Simulation summary

PBEsol run on Fe-doped polar orthorhombic Hf0.5Zr0.5O2 (Pca2₁) with Fe on 18.8% of cation sites and charge-compensating vacancies on 4.69% of O sites, zero external stress, one Hf13Zr13Fe6O61 SQS supercell, one domain, index 1 for the long axis and 3 for the polar axis, pointing along P relative to fluorite (remark: not checked against measurements; the gap is narrow, which makes responses unsure; an electronic state is unsure) finished: elastic stiffness constant C44 = 61 GPa, elastic stiffness constant C55 = 62 GPa, elastic stiffness constant C66 = 87 GPa
PBEsol run on Tm-doped polar orthorhombic HfO2 (Pca2₁) with Tm on 12.5% of cation sites and charge-compensating vacancies on 3.12% of O sites, zero external stress, one Hf28Tm4O62 SQS supercell, one domain, index 1 for the long axis and 3 for the polar axis, pointing along P relative to fluorite (remark: not checked against measurements) finished: elastic stiffness constant C44 = 74 GPa, elastic stiffness constant C55 = 56 GPa, elastic stiffness constant C66 = 101 GPa